Task: estimate the DFT (PBEsol) result for a substitutional silicon impurity at the aluminum site (site 1 of 4) in Al4Cu5Ni (P3m1, No. 156) (6.25% Si).
Answer: a-axis length 2.652 Å, unit cell dimension c 21.12 Å, average nearest-neighbor distance at the 12-coordinate dopant site 2.690 Å and change in average atomic volume -0.528 %

Task: estimate the MS-B86bl result for Br5InK4 (I4/m, No. 87).
Answer: electron band mass 0.53 m_0

Q: What does GAM give for AgCo2Ni (110) (P4mm, No. 99) (7.3 Å film)?
A: The DOS near E_F (about ±0.2 eV) is 1.016 states/eV per atom, the spin polarisation in the vicinity of the Fermi level is -75.22 % and the maximum atom-resolved spin moment is 1.905 Bohr magnetons.

Task: estimate the HSE06 hybrid DFT result for F6HgNi (R-3, No. 148).
Answer: computed width of the largest electronic gap close to E_F 3.187 eV and computed HOMO-LUMO gap 3.187 eV

Q: What does HISS give for a substitutional aluminum impurity at the gallium site in GaLa3 (P63/mmc, No. 194) (1 in 6)?
A: The DOS near E_F (about ±0.4 eV) is 0.795 states/eV per atom.

Q: What does OFR2 give for a substitutional cobalt impurity at the germanium site in D03 Fe3Ge (1 in 8) (remark: doubtful: it includes the strain energy of another functional's geometry)?
A: The energy of substitution is 0.3 eV.

Q: What does DFT (PBEsol) give for a substitutional zinc impurity at the lithium site (site 3 of 3) in Li2NbO3 (C2/m, No. 12) (1 in 12)?
A: The energy of substitution is 3.0 eV.

Q: What does rVV10 give for a neutral Al vacancy in Ag5Al (P4/mmm) (24-atom cell) (remark: doubtful)?
A: The DOS near E_F (about ±0.4 eV) is 0.317 states/eV per atom.

Q: What does vdW-DF-cx give for a neutral vacant phosphorus site in Bi2PY3 (P-3m1, No. 164) (24-atom cell, from the pure elements) (remark: doubtful: it includes the strain energy of another functional's geometry)?
A: The E_f is 4.2 eV.

Task: estimate the HSEsol result for La3LuCo2Sn5 (Cm).
Answer: DOS near E_F (about ±0.4 eV) 0.468 states/eV per atom and excess enthalpy over a mechanical mixture of C2/m Lu4Co2Sn5 and C2/m La4Co2Sn5 20.66 meV per atom

Q: What does DFT (PBEsol) give for AlLa3Zn2 (110) (P4/mmm, No. 123) (13.0 Å film)?
A: The surface energy γ is 0.9 J/m2.

Task: estimate the HSE06 hybrid DFT result for ordered inverse spinel magnesium orthotitanate.
Answer: computed width of the largest electronic gap close to E_F 5.315 eV and computed HOMO-LUMO gap 5.315 eV